First-principles data

SrGeO3 [R32]; DFT (PBEsol) (remark: doubtful); m_h* (harmonic average over directions) 2.268 m₀
ordered Ga0.8In0.2P0.8As0.2 [R3m]; DFT (PBEsol); m_h* (harmonic average over directions) 0.190 m₀
Sc2LuAlO6 [P-6m2], +3% uniaxial strain along [0001], other dimensions held; DFT (PBEsol) (remark: doubtful); m_h* (harmonic average over directions) 1.058 m₀
ordered W0.75Mo0.25O3 [I4mm]; rev-vdW-DF2 (remark: doubtful); m_h* (harmonic average over directions) 1.601 m₀
ScGaIn4N6 [Cm]; optB88-vdW; m_h* (harmonic average over directions) 0.388 m₀
RbMgF3 [Pm-3m]; DFT (PBE) (remark: doubtful); m_h* (harmonic average over directions) 2.382 m₀
orthorhombic BaF2; DFT (PBE); m_h* (harmonic average over directions) 2.590 m₀
SnHfGe2O8 [Cmm2], (010) in-plane biaxial strain of +1.2%; DFT-LDA; m_h* (harmonic average over directions) 1.666 m₀
hieratite (K2SiF6); DFT-LDA (remark: doubtful); m_h* (harmonic average over directions) 3.891 m₀
BiScO3 [I4/mcm]; r2SCAN meta-GGA; m_h* (harmonic average over directions) 0.841 m₀
ZnSe, (001) in-plane biaxial strain of +2.4%; WC; m_h* (harmonic average over directions) 0.218 m₀; E_strained − E_unstrained 5.132 meV per atom; mean biaxial stress (tension positive) 1.456 GPa; vs measured: unstrained ZnSe (zincblende, F-43m): hole mass = 0.6 m_e (300 K)
CuAsPCl [P3m1]; PBE+D3(BJ) (remark: doubtful: the gap is so narrow that the bands may be inverted); m_h* (harmonic average over directions) 0.605 m₀